[r²SCAN] tetragonal sodium mercury fluoride NaHgF6 (space group I-4): cell volume per atom = 15.5 Å3/atom
[r²SCAN+U] rhombohedral iron vanadium oxide Fe3V5O12 (space group R3): net spin moment = 0.25 μ_B/atom
[r²SCAN] hexagonal KCr2SbO6 (space group P6_3/m): net spin moment = 0.00 μ_B/atom
[HSEsol] PbSb2O6 (space group P-31m): net spin moment = 0.00 μ_B/atom